Calculated properties

r2SCAN gives Zr2Hf (C2/m) an energy relative to competing phases of 21 meV per atom and a total DOS at the Fermi energy of 0.72 per eV per atom.
r2SCAN gives ScUSi (P4/nmm) an energy relative to competing phases of 35 meV per atom and a total DOS at the Fermi energy of 0.61 per eV per atom.
r2SCAN predicts that WV2O8 (Cm) has an energy relative to competing phases of 17 meV per atom.
r2SCAN gives HoPdCu4 (Cmmm) an energy relative to competing phases of 32 meV per atom and a total DOS at the Fermi energy of 0.43 per eV per atom.
r2SCAN+rVV10 predicts that Tl3CsCl4 (I4mm) has an energy relative to competing phases of 20 meV per atom.
r2SCAN gives Ru2BaGe2 (I4/mmm) an energy relative to competing phases of 26 meV per atom.
r2SCAN predicts that BaLaAl4 (P6/mmm) has an energy relative to competing phases of 29 meV per atom and a total DOS at the Fermi energy of 0.38 per eV per atom.
r2SCAN predicts that HgKF3 (R3m) has an energy relative to competing phases of 25 meV per atom.